ZnGa<sub>2</sub>O<sub>4</sub>(100) grown on TmOI(001); r²SCAN+rVV10 with HSE06 band edges (remark: 4f levels left out; this method missed its lab check); valence band lineup (ZnGa<sub>2</sub>O<sub>4</sub> measured from TmOI): -0.41 eV; conduction band lineup (ZnGa<sub>2</sub>O<sub>4</sub> measured from TmOI): 0.00 eV
orthorhombic TaFeNiIr (space group Pmmm, orthorhombic); r2SCAN; EFG asymmetry (Ta): 0.61; highest nuclear quadrupole resonance frequency of tantalum: 96.8 MHz; electric field gradient V<sub>zz</sub> at Fe: -3.83 ×10²¹ V/m²
La3Pt2Ge3 (space group Cmcm); r2SCAN; electric field gradient V<sub>zz</sub> at Pt: 44.1 ×10²¹ V/m²; EFG asymmetry (Pt): 0.00
CaBi2F12 (space group P-1), holes; HSE06 + spin-orbit coupling (remark: The holes are so heavy that they may hop rather than move in bands, which the calculation assumes); Seebeck coefficient at 600 K and a carrier concentration of 1e+18 cm⁻³: 908 uV/K; Seebeck coefficient at 600 K and a carrier concentration of 1e+19 cm⁻³: 710 uV/K; Seebeck coefficient at 600 K and a carrier concentration of 1e+20 cm⁻³: 512 uV/K; Seebeck coefficient at 600 K and a carrier concentration of 1e+21 cm⁻³: 314 uV/K
tetragonal ordered Sr<sub>2</sub>Cd<sub>0.5</sub>Zn<sub>0.5</sub> (space group P4/mmm, tetragonal); r2SCAN; worst-axis resistivity scaling figure of merit ρ<sub>0</sub> × λ: 53.2 ×10⁻¹⁶ Ω m²
low-temperature GeS<sub>2</sub> (space group Fdd2, orthorhombic); r²SCAN+rVV10; Ge RMS displacement per axis at 298 K: 0.119 Å; S RMS displacement per axis at 298 K: 0.152 Å
monoclinic La<sub>2</sub>IrCu<sub>2</sub> (space group C2/m, monoclinic); r2SCAN; electric field gradient V<sub>zz</sub> at Ir: -31.2 ×10²¹ V/m²; EFG asymmetry (Ir): 0.77; Ir quadrupolar coupling magnitude: 615 MHz; highest nuclear quadrupole resonance frequency of iridium: 336 MHz
orthorhombic NaAlP<sub>2</sub>S<sub>6</sub> (space group Fdd2, orthorhombic); r2SCAN; r.m.s. amplitude of vibration of phosphorus parallel to the a axis at 298 K: 0.118 Å; b-axis RMS displacement of P at 298 K: 0.104 Å; u<sub>rms</sub>,∥c(P, 298 K): 0.095 Å; r.m.s. amplitude of vibration of sulfur parallel to the a axis at 298 K: 0.132 Å; b-axis RMS displacement of S at 298 K: 0.120 Å; u<sub>rms</sub>,∥c(S, 298 K): 0.114 Å
hexagonal MnPd<sub>5</sub> (space group P-62m, hexagonal); PBEsol; electron-phonon coupling strength in the minority spin channel: 0.26; λ<sub>tr</sub> (minority spin): 0.26
orthorhombic ordered Cd<sub>0.25</sub>Zn<sub>0.75</sub>O (space group Pmn2<sub>1</sub>, orthorhombic), Zn interstitial, under the most favorable growth conditions for the defect; r²SCAN with HSE06 band edges (remark: further charges may be stable); defect formation energy at mid-gap: 0.39 eV
monoclinic MgCo<sub>3</sub>FeO<sub>8</sub> (space group C2/m, monoclinic); r²SCAN+U; average electron effective mass: 8.80 m_e
orthorhombic Ba<sub>2</sub>TiS<sub>4</sub> (space group Pnma, orthorhombic), conduction electrons; r²SCAN + spin-orbit coupling; max. power factor/τ (T = 300 K): 4.8 ×10¹⁰ W/(m K² s); max. power factor/τ (T = 900 K): 14 ×10¹⁰ W/(m K² s)
tetragonal Mo<sub>2</sub>MnSnN (space group P4/mmm, tetragonal); r²SCAN + spin-orbit coupling; magneto-crystalline anisotropy energy density K<sub>MCA</sub>: -2.18 MJ/m³; MCA energy: -0.96 meV per magnetic atom
monoclinic Sr<sub>2</sub>VO<sub>4</sub> (space group C2/m, monoclinic); r²SCAN+U; formation energy relative to the convex hull: 0.0 meV/atom; crystal density: 5.21 g/cm^3
monoclinic ordered RbSe<sub>0.5</sub>S<sub>1.5</sub> (space group C2/c, monoclinic); r²SCAN+rVV10 shifted to the HSE06 gap; n(589 nm): 2.34
orthorhombic Ba<sub>6</sub>RhAu<sub>2</sub> (space group Pnnm, orthorhombic); r2SCAN; EFG asymmetry (Rh): 0.08; electric field gradient V<sub>zz</sub> at Au: 5.49 ×10²¹ V/m²; EFG asymmetry (Au): 0.02; Au quadrupolar coupling magnitude: 72.6 MHz; highest nuclear quadrupole resonance frequency of gold: 36.3 MHz